Calculated properties

Formula  Case  Method  Remark  C_Q (e²qQ/h) of ¹⁷O [MHz]
non-crystalline InGaZnO$_{4}$ formed by cooling at 3 kelvin per picosecond  O atom (bonded to 3 In and 1 Zn; to 3 In without the defect; 3.69 Å from the defect) at an O vacancy holding one H (charge -1; as H on metal; the missing O was bonded to 1 In, 1 Ga and 2 Zn; nearest metals Zn at 1.6 Å, Zn at 1.9 Å, Ga at 2.2 Å, In at 2.6 Å and Ga at 3.0 Å)  LAK on r²SCAN geometries  such values missed their lab check; a learned potential made the glass; metals trap two of the electrons, and in HSE06 such forms are almost never as stable as charge +1  1.78